Calculated properties

Within r²SCAN, Nb2W3 (I4/mmm) is found to have a V/N of 17 Å³ per atom.
Within r²SCAN, the (001) surface of SmMnSi (P4/nmm) (remark: on (001), N next to Sm, H to Si and Sm) is found to have a dissociation barrier of adsorbed NH3 (r2SCAN) of 0.94 eV, an energy barrier for dissociating gaseous NH3 on the surface (r²SCAN) of 0.12 eV, a DFT-r2SCAN energy of side-by-side NH3 dissociation products of -1.36 eV and a NH3 dissociation TS energy (r2SCAN) of 0.117 eV.
Within r²SCAN, the (010) surface of GeLaSb (Cmcm) is found to have a γ_surf of 0.8 J/m².
Within r2SCAN, at 300 K with vibrations, GaN2Ti3 (P63/mmc) is found to have a mean atomic volume at T = 300 K (r²SCAN, lattice vibrations included) of 11.88 Å³ per atom.